LDA predicts that LaYO2H2 in P-4m2, No. 115 (1 + 1 superlattice) has a calculated bandgap energy of 2.82 eV.
PBEsol gives Ti4CuC2Sb in P-6m2, No. 187 (remark: doubtful: the cell is unstable against strain in DFT) a stiffness matrix element C11 of 247.0 GPa, a stiffness matrix element C12 of 121.2 GPa, a stiffness matrix element C13 of 99.97 GPa, a stiffness matrix element C33 of 217.8 GPa and a stiffness matrix element C44 of -39.29 GPa.